| Crystal | Space group | System | Theory | Remark | Result |
|---|---|---|---|---|---|
| cubic ruthenium monosilicide | Pm-3m, No. 221 | solute Be atoms, element-rich limits at μ<sub>i</sub> = μ<sub>i</sub>(pure element) or where a vacancy formation energy reaches zero, other compounds neglected | optB86b-vdW on r2SCAN geometries | not checked against measurements | equilibrium interstitial diffusion activation energy Q in the Ru-rich limit, measured from its lowest-energy site 5.51 eV; equilibrium interstitial diffusion activation energy Q in the Si-rich limit, measured from its lowest-energy site 4.91 eV |
| cubic titanium carbide | Fm-3m, No. 225 | solute Cr atoms, element-rich limits at μ<sub>i</sub> = μ<sub>i</sub>(pure element) or where a vacancy formation energy reaches zero, other compounds neglected | r2SCAN | not checked against measurements | equilibrium interstitial diffusion activation energy Q in the Ti-rich limit, measured from its lowest-energy site 6.43 eV; equilibrium interstitial diffusion activation energy Q in the C-rich limit, measured from its lowest-energy site 7.23 eV |
| hexagonal titanium diboride | P6/mmm, No. 191 | solute Rh atoms, element-rich limits at μ<sub>i</sub> = μ<sub>i</sub>(pure element) or where a vacancy formation energy reaches zero, other compounds neglected | optB86b-vdW on r2SCAN geometries | not checked against measurements; may not be converged with the cell's size; this route is in doubt | equilibrium interstitial diffusion activation energy Q in the Ti-rich limit, measured from its lowest-energy site 6.04 eV; equilibrium interstitial diffusion activation energy Q in the B-rich limit, measured from its lowest-energy site 9.02 eV |
| trigonal ditantalum nitride | P-31m, No. 162 | solute Ir atoms, element-rich limits at μ<sub>i</sub> = μ<sub>i</sub>(pure element) or where a vacancy formation energy reaches zero, other compounds neglected | PBEsol on r2SCAN geometries | not checked against measurements; a lower, disordered structure isn't counted; this route is in doubt | equilibrium interstitial diffusion activation energy Q in the Ta-rich limit, measured from its lowest-energy site 4.93 eV; equilibrium interstitial diffusion activation energy Q in the N-rich limit, measured from its lowest-energy site 6.52 eV |
| cubic trinickel silicide | Pm-3m, No. 221 | solute Li atoms, element-rich limits at μ<sub>i</sub> = μ<sub>i</sub>(pure element) or where a vacancy formation energy reaches zero, other compounds neglected | PBEsol on r2SCAN geometries | not checked against measurements | equilibrium interstitial diffusion activation energy Q in the Ni-rich limit, measured from its lowest-energy site 3.75 eV; equilibrium interstitial diffusion activation energy Q in the Si-rich limit, measured from its lowest-energy site 4.27 eV |
| orthorhombic zirconium disilicide | Cmcm, No. 63 | solute Al atoms, element-rich limits at μ<sub>i</sub> = μ<sub>i</sub>(pure element) or where a vacancy formation energy reaches zero, other compounds neglected | r2SCAN | not checked against measurements | equilibrium interstitial diffusion activation energy Q in the Zr-rich limit, measured from its lowest-energy site 4.82 eV; equilibrium interstitial diffusion activation energy Q in the Si-rich limit, measured from its lowest-energy site 4.03 eV |
| hexagonal niobium disilicide | P6<sub>2</sub>22, No. 180 | solute W atoms, element-rich limits at μ<sub>i</sub> = μ<sub>i</sub>(pure element) or where a vacancy formation energy reaches zero, other compounds neglected | RPBE on r2SCAN geometries | not checked against measurements | equilibrium interstitial diffusion activation energy Q in the Nb-rich limit, measured from its lowest-energy site 4.95 eV; equilibrium interstitial diffusion activation energy Q in the Si-rich limit, measured from its lowest-energy site 6.53 eV |